Computed values

PBE predicts that Ca₂Te₃Y (P6₃/mcm) has a theoretical bandgap energy of 0.00 eV.

r2SCAN+rVV10 gives I₅Lu₅O₁₇Si₆ (Fmmm) a formation energy from the elements of -2.98 eV per atom.

r2SCAN+U predicts that Ag2CrF6 (P42/mnm) has a net magnetic moment μ of 0.22 μB per atom.

r2SCAN+rVV10 predicts that BaBiRb (P6₃/mmc) has a crystallographic density Dx of 5.77 g cm⁻³, a ΔE vs. competing phases of -63 meV per atom and a cohesive energy of 2.80 eV per atom.